At the hybrid DFT (HSE06) level, a Sc-for-Ti substitution (Sc_Ti) (next to 12 Nb and 2 Ti) in Nb13Ti3 in Amm2 (1 in every 6 substituted) (remark: doubtful: it includes the strain energy of another functional's geometry) shows a substitutional energy of 0.28 eV.
At the PET-OMat-S (machine-learned potential) level, a S-for-Te substitution (S_Te) in Rb2TeCl2Br4 in I4/m (1 in every 4 substituted) shows a substitutional energy of 2.44 eV.
At the SevenNet-0 (machine-learned potential) level, a Cd-for-In substitution (Cd_In) in GaInSe3 in P2_1/m (1 in every 8 substituted) (remark: doubtful: it includes the strain energy of another functional's geometry) shows a substitutional energy of 0.39 eV.
According to DFT (r2SCAN), a Ti-for-Ta substitution (Ti_Ta) in TaSi2 (tantalum disilicide) in P3_112 (1 in every 9 substituted) has a substitutional energy of -0.38 eV.